Computed values

According to rev-vdW-DF2, trigonal ordered GeS$_{1.5}$Se$_{0.5}$ [P3m1, trigonal] (on the lattice of Pt2S3Se) has a density of states N(E) averaged over approximately E$_{F}$ ± 0.2 eV of 0.196 states/eV per atom.
According to PBEsol, HgZnTe2 [P3m1] (+1.5% uniaxial strain along [0001], other dimensions held) has an E(ε) − E(0) of 1.704 meV atom⁻¹ and a longitudinal stress in uniaxial tension (+) or compression (−) of 1.250 GPa.
According to PBEsol, InAlO3 [I4/mcm] has a CBM effective mass of 0.21 m_e.
According to PBE+rVV10L, a sheet of SnGeS$_{2}$TeSe (+2% uniaxial strain in its plane, at right angles to a shortest lattice vector) (remark: doubtful) has a density of states N(E) averaged over approximately E$_{F}$ ± 0.2 eV of 0.250 states/eV per atom.